## borophosphosilicate glass with three B and two P to 14 Si (modelled as Si28B6P4O75), reaction B-O + HBr → B-Br + H-O of one molecule with one B-O bond, at one 1.35 Å bond picked as typical, with the attacked B bonded to 3 O, and the leaving O to 1 B and 1 Si at an angle of 142° to the bond
r2SCAN+rVV10 results
remark: the glass is a bond-switching model
zero-point contribution to the precursor-state energy (referenced to the gas-phase molecule and pristine glass): 0.06 eV
zero-point contribution to the energy of reaction (referenced to the isolated molecule and pristine glass): 0.13 eV